revTPSS predicts that ScTaO4 (Cmc2_1, No. 36) has an electron effective mass m* of 1.92 m₀.
DFT-PBE gives Ga3Al4PAs6 (Cm, No. 8) (-2% isotropic strain within the (100) plane) a computed Eg of 1.22 eV.
MACE-MPA-0 (machine-learned potential) predicts that ScGa2AlO6 (R3) (+0.5% uniaxial strain along [11-20]) has a cell volume per atom of 10.1 Å³/atom.
rVV10 gives WMo3O12 (Pm) a cell volume per atom of 12.9 Å³/atom.